Within HSE06 on r2SCAN geometries, an O atom (bonded to 2 Ga and 2 Zn; 3.13 Å from the defect) at an O vacancy (charge 0; the missing O was bonded to 2 Ga and 1 Zn; nearest metals Ga at 1.7 Å, Ga at 1.8 Å, Zn at 1.9 Å, Zn at 2.9 Å and Zn at 3.6 Å) in a-InGaZnO4 (low density, 5.24 g/cc) (remark: such values missed their lab check; a learned potential made the glass; the sign means little, as η is near 1) is found to have a quadrupole coupling C_Q of ¹⁷O of -2.15 MHz.